trigonal HfSSe (space group No. 164) by PET-OMat-S+D3(BJ) (machine-learned potential) → cell volume per atom 22.9 Å3/atom
trigonal lead calcium iodide Pb2CaI6 (space group No. 156), +0.75% (0001) biaxial strain by PBE+D3(BJ) → cell parameter a 4.542 Å, lattice parameter c 20.83 Å, ρ 5.426 g/cm3, mean nearest-neighbour distance 3.205 Å, shortest bond length from I to its first coordination sphere 3.141 Å, maximum distance from I to its first-shell neighbors 3.236 Å